We ran PET-MAD-S 1.6 (machine-learned potential) on BaSrY2F10 (C2/m) (remark: doubtful: the cells may differ in a second way, such as a distortion that only some of them made, so their differences needn't come from the stated change) and found that its ΔH_mix relative to SrYF5 (Immm) and BaYF5 (Immm) is -10.32 meV/atom.